Simulation summary

- ZnCd4Se2S3 (C2): Stillinger-Weber (force field) transverse speed of sound in a polycrystal 2.688 km/s, elastic Debye temperature 304.3 K
- Zn₂Ag₃CuSr₄ (#8): MACE-MPA-0 (machine-learned potential) transverse speed of sound in a polycrystal 1.552 km/s, elastic Debye temperature 170.3 K
- Ti3Sn5O16 (C2): SevenNet-0 (machine-learned potential) transverse speed of sound in a polycrystal 3.464 km/s, elastic Debye temperature 508.4 K
- Fe₂Y₃B₂N₃ (#139): DFT (PBEsol) transverse speed of sound in a polycrystal 4.317 km/s, elastic Debye temperature 627.0 K
- ordered Zr₀.₅Ti₀.₅Pt₅ (#12): PET-OMat-S (machine-learned potential) transverse speed of sound in a polycrystal 2.104 km/s, elastic Debye temperature 280.0 K
- ordered Ga₀.₄Al₀.₆As₀.₆Sb₀.₄ (#119): DFT (PBEsol) transverse speed of sound in a polycrystal 2.770 km/s, elastic Debye temperature 312.4 K
- Ag₂Pt₇Ni₅Ir₂ (#121): PET-OMat-S (machine-learned potential) transverse speed of sound in a polycrystal 2.022 km/s, elastic Debye temperature 278.5 K
- Cu3AuIn5Sn3 (Cm): MACE-MPA-0 (machine-learned potential) transverse speed of sound in a polycrystal 1.478 km/s, elastic Debye temperature 174.1 K
- ordered Hf₁.₅Ti₀.₅CrIr (#107): MACE-MPA-0 (machine-learned potential) transverse speed of sound in a polycrystal 2.123 km/s, elastic Debye temperature 278.6 K
- ordered Cu₂CdSn₀.₅Si₀.₅SSe₃ (#8): PET-OMAD-S+D3(BJ) (machine-learned potential) transverse speed of sound in a polycrystal 1.937 km/s, elastic Debye temperature 234.4 K
- Zn₂Cd₂Mg₂Se₅S (#5): PET-OMat-S (machine-learned potential) transverse speed of sound in a polycrystal 2.091 km/s, elastic Debye temperature 235.3 K
- ordered Rb₀.₅K₀.₂₅Na₀.₂₅PbSb (#8): PET-MAD-S 1.6+D3(BJ) (machine-learned potential) transverse speed of sound in a polycrystal 1.527 km/s, elastic Debye temperature 151.7 K
- ordered CuGa₂PSe₀.₅S₁.₅ (#5): PET-OMAD-S (machine-learned potential) transverse speed of sound in a polycrystal 2.795 km/s, elastic Debye temperature 346.1 K
- K4Ca4AsP3 (I4mm): MACE-MPA-0 (machine-learned potential) transverse speed of sound in a polycrystal 2.203 km/s, elastic Debye temperature 232.7 K
- PdNi₄Co₅Fe₂ (#12): PET-OMat-S (machine-learned potential) transverse speed of sound in a polycrystal 3.007 km/s, elastic Debye temperature 444.1 K
- PdPtCo₂ (#123): DFT (PBEsol) transverse speed of sound in a polycrystal 2.913 km/s, elastic Debye temperature 413.1 K
- SrFeRuO6 (P312): PET-OMat-S (machine-learned potential) transverse speed of sound in a polycrystal 2.777 km/s, elastic Debye temperature 384.1 K
- Al₂W₁₂MoNb (#12): PET-MAD-S 1.6 (machine-learned potential) transverse speed of sound in a polycrystal 2.571 km/s, elastic Debye temperature 339.8 K
- CrV₂B₆ (#191): DFT (PBEsol) transverse speed of sound in a polycrystal 6.484 km/s, elastic Debye temperature 1082 K
- MoCr₅Ge₂ (#115): SevenNet-l3i5 (machine-learned potential) transverse speed of sound in a polycrystal 2.899 km/s, elastic Debye temperature 417.7 K
- Cd3Hg9S10Se2 (Pm): Stillinger-Weber (force field) transverse speed of sound in a polycrystal 1.945 km/s, elastic Debye temperature 220.1 K
- ordered Mo₀.₂₅W₀.₇₅ (#225): r2SCAN meta-GGA transverse speed of sound in a polycrystal 2.994 km/s, elastic Debye temperature 395.9 K
- PdLa₄PSeS (#10): PET-OMAD-S (machine-learned potential) transverse speed of sound in a polycrystal 2.024 km/s, elastic Debye temperature 227.2 K
- GaZn₂Y₉ (#65): r2SCAN meta-GGA transverse speed of sound in a polycrystal 2.393 km/s, elastic Debye temperature 259.4 K
- Fe6Co6NiPd (Amm2): PET-OMat-S (machine-learned potential) transverse speed of sound in a polycrystal 2.539 km/s, elastic Debye temperature 374.2 K
- Ba3Be3AsP2H3 (R3): DFT (PBEsol) transverse speed of sound in a polycrystal 3.165 km/s, elastic Debye temperature 402.9 K
- Mo2CoNi3Si6 (Pm): MACE-MPA-0 (machine-learned potential) transverse speed of sound in a polycrystal 3.068 km/s, elastic Debye temperature 430.1 K
- ordered ZnAl₁.₅Ga₀.₅Se₄ (#166): GAM transverse speed of sound in a polycrystal 2.439 km/s, elastic Debye temperature 285.2 K
- LaY6LuSi8 (Cm): r2SCAN meta-GGA transverse speed of sound in a polycrystal 3.514 km/s, elastic Debye temperature 411.8 K
- GaAl₂Mn₆B₆ (#12): SevenNet-l3i5 (machine-learned potential) transverse speed of sound in a polycrystal 3.909 km/s, elastic Debye temperature 622.8 K
- ordered Hg₀.₂Zn₀.₈S₀.₆Se₀.₄ (#44): DFT (PBEsol) transverse speed of sound in a polycrystal 2.230 km/s, elastic Debye temperature 267.2 K
- ZnCdO4 (P21/c): MACE-MPA-0 (machine-learned potential) transverse speed of sound in a polycrystal 2.633 km/s, elastic Debye temperature 390.3 K